rev-vdW-DF2 predicts that Mo₂S₃Te₃Zr [P3m1] has an atomic volume of 22.6 Å^3/atom.
r²SCAN gives FeCoPt2Ni2 [P-6m2] (at 6 GPa) an electronic DOS in a window of about ±0.2 eV centered on the Fermi energy of 0.639 states/eV per atom, a spin polarisation of the electronic states near the Fermi level of -57.33 % and a largest single-site spin moment (m_max) of 3.193 Bohr magnetons.
HISS predicts that Co₄Hf₃V [P4/mmm] ((001)-plane biaxial strain: -1%) has an electronic DOS in a window of about ±0.2 eV centered on the Fermi energy of 0.232 states/eV per atom, a spin polarisation of the electronic states near the Fermi level of 67.74 % and a largest single-site spin moment (m_max) of 1.691 Bohr magnetons.
r²SCAN predicts that Ag₂O₄Zn [Fd3̄m] has a calculated density of 6.618 g/cc, an average nearest-neighbor distance ⟨d_NN⟩ of 2.034 angstrom, a unit-cell parameter a of 8.848 angstrom and a mean distance d_avg of the 6 nearest atoms from the Ag site of 2.178 angstrom.
SCAN+rVV10 predicts that Ba3Ag3AlCd2Ge6 [F222] has an electronic DOS in a window of about ±0.4 eV centered on the Fermi energy of 0.261 states/eV per atom.
r²SCAN predicts that Hf2CoNi3Si4 [Cm] has a minimum first-shell distance around Ni of 2.225 angstrom and a longest Ni bond length in the first coordination shell of 2.256 angstrom.
Stillinger-Weber (force field) predicts that Hg₃S₂Te [P6₃mc] has a bulk modulus K of 56 GPa.
r²SCAN gives B₄Co₂Cr [Immm] an electronic DOS in a window of about ±0.2 eV centered on the Fermi energy of 0.380 states/eV per atom, a G_Hill of 192.4 GPa, a VRH-averaged elastic modulus E of 480.0 GPa, a Poisson's ratio (Hill) of 0.248, an aggregate compressional wave velocity V_P of 9.231 km/s and a transverse wave speed c_T in a polycrystalline solid of 5.346 km/s.
r²SCAN gives CuLa₂Zn₂ [C2/m] an atomic volume of 23.2 Å^3/atom.
AM05 predicts that Br₂HK [R3̄m] has a lowest optical-branch frequency at the BZ center (negative for an imaginary mode) of 47.67 cm⁻¹.
r²SCAN predicts that MoNi₃ [P6₃/mmc] has an E_f of 0.01 eV per atom.
PET-OMAD-S (machine-learned potential) gives GeLa₄Mg₃ [P4/mmm] ((110)-plane biaxial strain: +1.5%) an E(ε) − E(0) of 2.888 meV atom⁻¹ and a mean in-plane stress (negative in compression) of 1.063 GPa.
AM05 predicts that CrPt2Ga [P4/mmm] (remark: doubtful: it includes the strain energy of another functional's geometry) has an E_f of -0.35 eV per atom.
PBEsol gives InN₂Zr₃ [P6₃/mmc] (at p = 16 GPa) an electronic DOS in a window of about ±0.4 eV centered on the Fermi energy of 0.463 states/eV per atom.
SCAN+rVV10 predicts that BTe [P3̄m1] has a calculated minimum direct band gap of 2.865 eV.
HSE12s predicts that Au₃CuRe [C2/c] ((100)-plane biaxial strain: -1%) has an electronic DOS in a window of about ±0.2 eV centered on the Fermi energy of 0.270 states/eV per atom, a spin polarisation of the electronic states near the Fermi level of 12.83 % and a largest single-site spin moment (m_max) of 2.392 Bohr magnetons.